DFT results

Compound & Space group & Case & Theory & Result \\
\hline
TiO2 & P3121 & (10-11) surface, 7.8 Å film & GGA-PBE & mean nearest-neighbour (NN) spacing 1.821 Å; slab thickness between the outermost nuclei 5.257 Å; minimum interatomic distance 1.808 Å \\
InAl$_{3}$Ga$_{2}$N$_{6}$ & No. 8 & point defect Pb$_\text{In}$, 1/4 substitution & GGA-PBEsol & calculated widest DOS gap near the Fermi level E$_{F}$ 1.328 eV; calculated HOMO-LUMO gap 0.000 eV \\